Q: What does r2SCAN give for amorphous Ge–Sb–Se (28 at.% Ge, 36 at.% Sb and 36 at.% Se) (remark: a learned potential made the glass)?
A: The static relative permittivity is 27.4.

Q: What does r2SCAN give for amorphous Si73Al27 oxynitride with 51% N (remark: a learned potential made the glass)?
A: The static relative permittivity is 7.55.